Computed values

With r²SCAN+rVV10, we obtain for pseudomorphic Ag/Pd(110) (remark: this method missed its lab check on wetting; the program warned about an electronic state; the slab's magnetism may be an artefact) a layer 1 addition energy per atom, relative to the equilibrium bulk metal (negative: wets) of -0.50 eV, a ΔE per atom for adding monolayer 2 from unstrained bulk metal of -0.05 eV, a ΔE per atom for adding monolayer 3 from unstrained bulk metal of -0.01 eV, a surface energy change Δγ at 1 ML, with the film metal referenced to its bulk of -0.75 J/m^2 and a binding energy per atom of the first monolayer relative to free atoms (positive = bound) of 3.68 eV.